Computed values

Within HSE06 ΔSCF on r2SCAN+rVV10 geometries, an N atom (in C11H24HfN3; bonded to H, 2 C and Hf) of reacted HfCp(NMe2)3 (turned into C11H24HfN3 (with H from the slab, on O)) on β-Si3N4(0001) termination carrying 6.0 OH + 6.0 NH per nm² (areal coverage of 0.67 per square nanometer) (remark: its lab check passed, but had no case like this; the surface is metastable, as it has a lower form; other products may be lower) is found to have a core-level N 1s binding energy (from the vacuum level of the adsorbate-free surface, calibrated to one measured line) of 405.43 eV and a core-level N 1s binding-energy shift (relative to the substrate's own line) of 2.53 eV.